Calculated properties

Formula  Symmetry  System  Theory  Remark  Result
VCr7  P4/mmm, No. 123  -  HSE06 hybrid DFT  -  wavenumber of the lowest-lying optical phonon at the Brillouin zone centre (negative if imaginary) 195.2 cm⁻¹
Y7Ir2Te2  Imm2, No. 44  (010)-plane biaxial strain: +0.5%  PET-OMAD-S (machine-learned potential)  -  E(ε) − E(0) 0.413 meV/atom; average in-plane stress (σxx + σyy)/2 (tensile > 0) 0.500 GPa
monoclinic benzene (C6H6)  P2_1/c, No. 14  P = 1 GPa  HSE06+D3  -  wavenumber of the lowest-lying optical phonon at the Brillouin zone centre (negative if imaginary) 57.77 cm⁻¹
Co5Ga4Al  P4/mmm, No. 123  under uniaxial strain of +1.5% in the [110] direction  HSE12s+SOC  doubtful: the cells may be in different spin or electronic states, so their differences needn't come from the stated change  electronic density of states near the Fermi level (within about 0.2 eV) 0.229 states/eV per atom
RuCoCuAl  P4mm  -  rev-vdW-DF2  doubtful: it includes the strain energy of another functional's geometry  formation energy per atom -0.07 eV per atom
Ag3AuSb4Te4  P-1, No. 2  P-1 ordered phase, 33% dissimilar pairs  PET-OMat-S (machine-learned potential)  -  formation energy per atom -0.04 eV per atom
GeSb2Te4  -  sheet  r2SCAN meta-GGA  -  hole conductivity effective mass (directional harmonic mean) 0.219 m₀
MnRu2PtNi4  P4/mmm  -  GGA-PBEsol  -  cell volume per atom 11.9 Å^3/atom